r²SCAN run on monoclinic Y2C2F (space group C2/c) finished: R at λ = 450 nm = 31 %, R at λ = 550 nm = 33 %, R at λ = 633 nm = 30 %, R at λ = 650 nm = 30 %
r²SCAN run on cubic Sc2Pd (space group Fd-3m) finished: R at λ = 450 nm = 47 %, R at λ = 550 nm = 51 %, R at λ = 633 nm = 49 %, R at λ = 650 nm = 49 %
r²SCAN run on monoclinic Ag2AuGa2 (space group C2/c) finished: R at λ = 450 nm = 73 %, R at λ = 550 nm = 71 %, R at λ = 633 nm = 71 %, R at λ = 650 nm = 71 %
r²SCAN run on cubic BaPtIn (space group P2_13) finished: R at λ = 450 nm = 38 %, R at λ = 550 nm = 46 %, R at λ = 633 nm = 39 %, R at λ = 650 nm = 38 %
r²SCAN run on tetragonal TiFeIr2 (space group P4/mmm) finished: R at λ = 450 nm = 59 %, R at λ = 550 nm = 59 %, R at λ = 633 nm = 56 %, R at λ = 650 nm = 55 %
r²SCAN+rVV10 run on orthorhombic K2LiTlSb2 (space group Ibam) finished: R at λ = 450 nm = 31 %, R at λ = 550 nm = 30 %, R at λ = 633 nm = 36 %, R at λ = 650 nm = 36 %
r²SCAN+rVV10 run on orthorhombic KAg3Br6 (space group Cmmm) finished: R at λ = 450 nm = 8 %, R at λ = 550 nm = 13 %, R at λ = 633 nm = 22 %, R at λ = 650 nm = 23 %
r²SCAN run on orthorhombic Sr3Ag2Al9 (space group Immm) finished: R at λ = 450 nm = 61 %, R at λ = 550 nm = 61 %, R at λ = 633 nm = 61 %, R at λ = 650 nm = 61 %
r²SCAN run on cubic MnPd6Pt (space group Fm-3m) finished: R at λ = 450 nm = 59 %, R at λ = 550 nm = 63 %, R at λ = 633 nm = 70 %, R at λ = 650 nm = 71 %
r²SCAN run on hexagonal LaAu5 (space group P6/mmm) finished: R at λ = 450 nm = 45 %, R at λ = 550 nm = 49 %, R at λ = 633 nm = 58 %, R at λ = 650 nm = 59 %
r²SCAN+rVV10 run on monoclinic La6P2NS3 (space group C2/m) finished: R at λ = 450 nm = 25 %, R at λ = 550 nm = 19 %, R at λ = 633 nm = 8 %, R at λ = 650 nm = 7 %
r²SCAN run on monoclinic Sc2Pd3Ga2 (space group C2/m) finished: R at λ = 450 nm = 44 %, R at λ = 550 nm = 47 %, R at λ = 633 nm = 55 %, R at λ = 650 nm = 57 %
r²SCAN run on monoclinic La6N5F (space group C2/m) finished: R at λ = 450 nm = 18 %, R at λ = 550 nm = 14 %, R at λ = 633 nm = 7 %, R at λ = 650 nm = 5 %
r²SCAN run on tetragonal YbPt2Si2 (space group I4/mmm) finished: R at λ = 450 nm = 41 %, R at λ = 550 nm = 55 %, R at λ = 633 nm = 62 %, R at λ = 650 nm = 63 %
r²SCAN run on cubic Ti6Ir7Ga16 (space group Fm-3m) finished: R at λ = 450 nm = 49 %, R at λ = 550 nm = 59 %, R at λ = 633 nm = 61 %, R at λ = 650 nm = 61 %
r²SCAN run on tetragonal CaY4Pd15 (space group P4/mmm) finished: R at λ = 450 nm = 56 %, R at λ = 550 nm = 49 %, R at λ = 633 nm = 41 %, R at λ = 650 nm = 41 %
r²SCAN run on tetragonal LaSc2Pd (space group P4/mmm) finished: R at λ = 450 nm = 61 %, R at λ = 550 nm = 59 %, R at λ = 633 nm = 60 %, R at λ = 650 nm = 60 %
r²SCAN run on orthorhombic Mg6CuAu5 (space group Cmmm) finished: R at λ = 450 nm = 86 %, R at λ = 550 nm = 87 %, R at λ = 633 nm = 86 %, R at λ = 650 nm = 85 %
r²SCAN run on rhombohedral Y8CN3S4 (space group R-3m) finished: R at λ = 450 nm = 18 %, R at λ = 550 nm = 16 %, R at λ = 633 nm = 12 %, R at λ = 650 nm = 15 %
r²SCAN run on orthorhombic ErSi (space group Pnma) finished: R at λ = 450 nm = 46 %, R at λ = 550 nm = 44 %, R at λ = 633 nm = 42 %, R at λ = 650 nm = 43 %
r²SCAN run on IrBiSb (space group P21/c) finished: R at λ = 450 nm = 53 %, R at λ = 550 nm = 50 %, R at λ = 633 nm = 50 %, R at λ = 650 nm = 50 %
r²SCAN run on cubic VSi (space group P2_13) finished: R at λ = 450 nm = 50 %, R at λ = 550 nm = 49 %, R at λ = 633 nm = 52 %, R at λ = 650 nm = 53 %
r²SCAN run on Nb2PdPt (space group Cmmm) finished: R at λ = 450 nm = 51 %, R at λ = 550 nm = 64 %, R at λ = 633 nm = 66 %, R at λ = 650 nm = 66 %
r²SCAN run on cubic MgMnCu4 (space group F-43m) finished: R at λ = 450 nm = 63 %, R at λ = 550 nm = 62 %, R at λ = 633 nm = 71 %, R at λ = 650 nm = 72 %